Computed values

crystal & system & theory & distance from Si to its nearest bonded O neighbour [angstrom] & longest Si–O bond [angstrom] & d(Si–C) [angstrom] & Δz above the uppermost heavy atom of the adsorbate-free surface [angstrom] \\
\hline
clean Ru(0001) & Si atom (bonded to 3 O and C) of intact adsorbed (3-aminopropyl)triethoxysilane, areal coverage of 0.63 per square nanometer & r²SCAN+rVV10 & 1.63 & 1.65 & 1.85 & 3.0 \\